CoPtCu2 (space group Cmmm) | r2SCAN meta-GGA | total magnetic moment per atom 0.55 μB/atom
HfTi2VS8 (space group Pmmm) | HSE06 hybrid DFT | total magnetic moment per atom 0.08 μB/atom
CoMoS2Se2, two-dimensional (2D) nanosheet, -1.5% in-plane uniaxial strain perpendicular to the shortest lattice vector | GGA-PBEsol | total magnetic moment per atom 0.16 μB/atom
CsCl-type CuZr | GGA-PBE (remark: doubtful) | total magnetic moment per atom 0.18 μB/atom